Computed values

Formula, Symmetry, System, Functional, Remark, Result
HfZrC2, R-3m, "neutral Zr-on-Hf antisite, 28-atom cell", DFT-PBE, -, mean outward displacement of first-shell atoms from the defect site 0.011 Å; max. displacement of host atoms 0.011 Å
hexagonal diamond Si, -, "Sb at a substitutional site (Sb_Si), -1.5% biaxial strain in the (0001) plane, 1/36 doping", DFT-PBEsol, -, length of lattice vector a 3.769 Å; c-axis lattice parameter 6.387 Å; average distance from the dopant site to its 4 nearest neighbors 2.545 Å; relative variation of the volume per atom 0.365 %
GePb3C3Sn, P3m1, "(11-20) surface, 5.9 Å film", DFT-PBEsol, -, WF 4.21 eV
Ba4Si7Ge, C2, -, PET-OMat-S (machine-learned potential), -, ΔHf -0.34 eV/atom
TiSTe, -, "Cl on the Te site (Cl_Te) in a sheet, 1 out of 12", DFT-PBEsol, -, length of lattice vector a 3.512 Å; thickness t measured between outermost atomic centres 3.159 Å; average distance from the dopant site to its 3 nearest neighbors 2.522 Å; change in the in-plane area per atom -1.085 %
LaMn2Si2, I4/mmm, -, revPBE, doubtful: it includes the strain energy of another functional's geometry, ΔHf -0.53 eV/atom
Mg3Sb2P4, P-43m, "neutral Sb vacancy (site 2 of 2), 36-atom cell, from the pure elements", DFT-r2SCAN, -, ΔEf -0.19 eV
CaBiS2F, -, 2D slab, HSE06@PBE, -, conduction band minimum below the vacuum level 4.02 eV